compound & case & theory & remark & ⁶⁷Zn isotropic hyperfine interaction A_iso [MHz] & axial hyperfine parameter b(⁶⁷Zn) (where A∥ = a + 2b) [MHz] \\
\hline
wurtzite zinc oxide & In substituting for Zn next to N substituting for O, charge +1, spin 1/2, about C1 symmetry, nucleus: Zn with 3 O at 1.96 to 1.99 Å and 1 N at 1.98 Å, 1.98 Å from the atom with the most spin & HSE06 hybrid DFT & the isotropic part lacks core polarization & -16.6 & -2.69 \\